WC gives MnSe [R-3m] (+2% biaxial strain in the (0001) plane) (remark: doubtful: it includes the strain energy of another functional's geometry) an E_strain of 14.28 meV atom⁻¹.

GGA-PBE predicts that an isolated sheet of Ca2FeO3Cl (+2% biaxial strain in its plane) has an E_vac − E_F of 4.80 eV.